Simulation summary

## monoclinic N₇Ti₆Zr (space group No. 12), (001) in-plane biaxial strain of +0.8%
vdW-DF-cx results
calculated E_gap: 0.0 eV